Simulation summary

We ran r2SCAN+D3(BJ) on C15H15N3O2 in P-1 (at 3 GPa) and found that its CBM effective mass is 2.16 m₀.